{"formula": "orthorhombic Sr2YO3", "sg": "Immm, orthorhombic", "xc": "r²SCAN+rVV10", "calculated band gap [eV]": 0.00}
{"formula": "trigonal Cs3NdSb2O6", "sg": "P-3m1, trigonal", "xc": "PBEsol, with the gap widened to HSE06's", "remark": "4f levels left out", "electronic permittivity with the gap widened to HSE06's": 3.4, "static permittivity with the gap widened to HSE06's": 10.7}
{"formula": "α-Zr", "sg": "P63/mmc", "xc": "r²SCAN+D4", "energy of formation [eV per atom]": 0.01}
{"formula": "orthorhombic La2SnS5", "sg": "Pbam, orthorhombic", "xc": "r²SCAN+rVV10 with independent particles and HSE06's gap", "spread of the onset of absorption between polarisations [eV]": 0.44, "electronic permittivity by independent particles": 9.21, "limiting solar efficiency of a film 500 nm thick [%]": 15.5, "absorption coefficient at 589 nm [per μm]": 8.08}
{"formula": "cubic Cd3In", "sg": "Pm-3m, cubic", "xc": "r²SCAN+rVV10", "density [g/cm³]": 8.47, "energy above competing phases [meV/atom]": 26, "cohesive energy [eV/atom]": 1.63, "states at Fermi level [per eV per atom]": 0.30}
{"formula": "orthorhombic RbK3O", "sg": "Cmcm, orthorhombic", "xc": "DFT (PBEsol)", "volume [Å³ per atom]": 53.4}
{"formula": "Sc5Ta2B12", "sg": "R-3m", "xc": "r2SCAN meta-GGA", "volume [Å³ per atom]": 10.4}
{"formula": "orthorhombic ordered Mg0.5Cd0.5P4", "sg": "C2221, orthorhombic", "xc": "r²SCAN+rVV10", "energy of formation [eV per atom]": -0.26}
{"formula": "tetragonal MgZrN2", "sg": "I41/amd, tetragonal", "xc": "r2SCAN meta-GGA", "net moment [μB per atom]": 0.00}
{"formula": "Pt4SeS3", "sg": "P-42m", "case": "gap: HSE06", "xc": "Meep, on r²SCAN with the gap of HSE06", "mask's difference in best focus between two pitches [nm]": 8.2, "contrast of the mask's dense lines [%]": 99.7}
{"formula": "ScMgPtIn", "sg": "F-43m", "xc": "HSE06 hybrid DFT", "net moment [μB per atom]": 0.00}
{"formula": "Ta2CoNi4", "sg": "C2/m", "case": "gap: HSE06, wavelength: 365, period: 100, width: 30, height: 150", "xc": "r²SCAN, with independent particles", "film's refractive index n at 365 nm": 3.42, "film's extinction coefficient k at 365 nm": 3.56}
{"formula": "triclinic Tm2Cu(SO4)2(TeO3)2", "sg": "P-1, triclinic", "xc": "r²SCAN+U", "remark": "4f moments left out", "largest atomic moment [μB]": 0.72, "magnetisation [T]": 0.00, "lead of parallel spins over the best other order [meV per magnetic atom]": -2}
{"formula": "cubic antiperovskite Sr3SbN", "case": "temperature: 300", "xc": "Boltzmann equation in the hybrid HSE06", "mean lattice thermal conductivity at 300 K by the Boltzmann equation in HSE06 [W/(m K)]": 2.77, "lattice thermal conductivity in its worst direction at 300 K by the Boltzmann equation in HSE06 [W/(m K)]": 2.77, "ratio of the best direction's lattice thermal conductivity to the worst's at 300 K by the Boltzmann equation in HSE06": 1.00, "mean width of the phonons, as a share of their frequency, at 300 K by the Boltzmann equation in HSE06 [%]": 3.69}
{"formula": "hexagonal MoO2 (molybdenum dioxide)", "sg": "P63/mmc, hexagonal", "xc": "r²SCAN+rVV10", "shear modulus [GPa]": 63, "Young's modulus [GPa]": 160}
{"formula": "Tl2Sb2O(AsO4)2", "sg": "P21/c", "case": "temperature: 300", "xc": "Boltzmann equation in r²SCAN", "mean width of the phonons, as a share of their frequency, at 300 K by the Boltzmann equation in r2SCAN [%]": 9.20}